Calculated properties

| Formula | Symmetry | System | Theory | Remark | Formation energy relative to that of O's most stable site (extreme Al-rich limit, where a native defect costs no energy) [eV] | Formation energy relative to that of O's most stable site (extreme Zr-rich limit, where a native defect costs no energy) [eV] | Formation energy relative to that of O's most stable site (chemical potentials midway between their two extremes) [eV] |
|---|---|---|---|---|---|---|---|
| tetragonal Al$_{3}$Zr (zirconium trialuminide) | I4/mmm, No. 139 | O-vacancy pair (O$_{\mathrm{i}}$–V$_{\mathrm{Al}}$), V_Al(4e) in the D0_23 structure | DFT-PBEsol | not checked against measurements | 2.41 | 0.92 | 1.36 |